DFT results

| Formula | Space group | System | Method | Remark | Result |
|---|---|---|---|---|---|
| triclinic Na6Fe3(PO4)4 | #2 | - | r2SCAN+U | - | incompressibility 74 GPa |
| orthorhombic ordered In0.25Al0.75As | #31 | (010) facet | r2SCAN+rVV10 | - | ionization potential 5.47 eV |
| rhombohedral K6LiCu3Si2As6 | #155 | - | r2SCAN with independent particles and HSE06's gap | - | high-frequency dielectric constant ε∞ in the independent-particle approximation 8.85; maximum theoretical power conversion efficiency (PCE) of a solar absorber layer 500 nm thick 16.2 %; optical absorption coefficient α at 589 nm 21.43 per μm |
| rhombohedral BaMg6Si2As2 | #166 | temperature: 300 | r²SCAN | - | lattice thermal conductivity along the most conductive direction at 300 K (BTE, r2SCAN) 5.47 W/m-K; average lattice thermal conductivity κL at 300 K without isotope scattering (Boltzmann transport equation, r2SCAN) 4.78 W/m-K; fractional four-phonon contribution to the inverse lifetime of heat-carrying phonons at 300 K from Boltzmann transport theory at the r2SCAN level 6.6 %; cutoff MFP giving half of the total lattice thermal conductivity at 300 K by the BTE with the r2SCAN meta-GGA 21.8 nm; lattice contribution to the thermal conductivity along a at 300 K (Boltzmann transport, r2SCAN functional) 5.47 W/m-K; b-axis lattice thermal conductivity at 300 K from the Boltzmann transport equation with r2SCAN 5.47 W/m-K |
| monoclinic KHI2 | #14 | - | r2SCANh | - | static dielectric constant ε0 6.4 |
| LiCu3Bi8Te2 | R-3m | - | r2SCAN+rVV10 | - | calculated VBM–CBM gap 0.00 eV |
| NaMg2Bi2 | C2/m | wavelength: 633, thickness: 10 | r2SCAN+rVV10 | - | ΔR between polarizations at 633 nm 49 points |
| cubic Sr2ScVO6 | #225 | - | r2SCAN+rVV10 | - | calculated VBM–CBM gap 1.61 eV |
| In4GaN5 | P42/mnm | - | r2SCAN+rVV10 | - | modulus of rigidity 52 GPa; elastic modulus 140 GPa |
| Hf3CN | C2/m | - | r2SCAN, with independent particles | - | optical constant k of the film at 193 nm 1.45; Re(ñ) of the film at 193 nm 2.18 |
| Be2ZnAs2 | P-4m2 | - | r²SCAN | - | atomic volume 16.7 Å³ per atom |
| cubic Ni3Cu12Si4 | #220 | - | a learned potential, on a structure that the potential relaxed and DFT didn't | - | mean atomic volume of the structure optimised with a machine-learned potential and not with DFT 11.54 Å³ per atom; MLIP formation energy (MLIP-relaxed structure, no DFT relaxation) -0.115 eV/atom; machine-learned force field energy above the hull of competing phases (MLFF-optimised geometry, not optimised by DFT) 62 meV per atom |
| MnCoGe | Pnma | - | r²SCAN | - | modulus of rigidity 65 GPa; elastic modulus 170 GPa |
| rhombohedral Mg3Al2B8O | #166 | - | r²SCAN | - | enthalpy of formation -0.57 eV/atom |
| Li2BeSiO4 | Pc | (011) surface | r²SCAN | may be polar | surface energy σ 1.04 J m-2 |
| orthorhombic Fe2Pd6Cu | #69 | (001) facet | r²SCAN | - | surface energy σ 1.77 J m-2 |
| cubic BaInO3 | #221 | - | r2SCAN, quasi-harmonic to first order | - | average linear CTE at 300 K (r2SCAN) 16.6 ×10⁻⁶ K⁻¹; average linear thermal expansion coefficient from 300 to 1000 K calculated with r2SCAN 18.0 ×10⁻⁶ K⁻¹; average Grüneisen parameter at 300 K (r2SCAN) 2.29; r2SCAN thermal pressure coefficient at 300 K 5.59 MPa/K |
| delafossite CuAlO2 | #166 | temperature: 300 | Boltzmann equation in r2SCAN+U | - | mean phonon Γ/ω at 300 K (r2SCAN+U BTE) 1.87 %; off-diagonal share of the phonon thermal conductivity at 300 K in an r2SCAN+U BTE calculation 0.28 % |
| orthorhombic ordered In0.2Al0.8N | #36 | temperature: 300, grain: 20 | HSE | - | c-axis κl at T = 300 K obtained by solving the BTE at the HSE06 level 79.84 W/m-K |
| trigonal Tl2SeO3 | #164 | - | DD-RSH-CAM with spin-orbit coupling | - | calculated VBM–CBM gap 3.74 eV |
| orthorhombic NaLi2Ba3Ag2Po2Te6 | #35 | - | r2SCAN+rVV10 | - | ΔR between polarizations at 633 nm 31 points; a* minus b* in the CIE L*a*b* colour space 34 |
| Cu3HfTe3I | R3m | temperature: 300 | r2SCAN+rVV10 | - | κL,c(300 K) from DFT (r2SCAN) + phonon BTE 1.38 W/m-K |
| Sc2HfIr3 | Cmmm | - | r²SCAN | - | density 13.79 g/cc; decomposition energy ΔEd (compound minus competing phases) 23 meV per atom; cohesive energy of the solid 7.04 eV/atom; density of states at the Fermi energy 0.51 per eV per atom |
| BaO | P63/mmc | carriers: electrons | full matrix elements in PBEsol, on HSE06's bands | - | mobility of electrons from a full-matrix-element calculation 44 cm²/(V s) |